Simulation summary

| Crystal | Symmetry | Case | Functional | Remark | Electron affinity [eV] | experimental value |
|---|---|---|---|---|---|---|
| GaCsTe2(11-1) surface | C2/c | top layer Cs, then Te and Cs2Te2, from the bulk band edges | HSE06 hybrid DFT | - | 2.58 | - |
| Pb2O3(01-18) surface | R-3 | top layer a half-occupied layer of O, then Pb, a half-occupied layer of O and Pb, from the bulk band edges | HSE06 hybrid DFT | - | 3.45 | - |
| MgBa3GeN4(100) surface | Pnna | top layer 2 Ba, then 2 N and 2 N, from the bulk band edges | HSE06 hybrid DFT | The ionisation energy lies outside the usual range, so it may be wrong | -0.79 | - |
| InAs(100) surface | - | top layer a half-occupied layer of In, then As, from the bulk band edges | r2SCAN+rVV10 | - | 4.63 | InAs (zincblende, F-43m): electron affinity 4.9 eV (298 K) |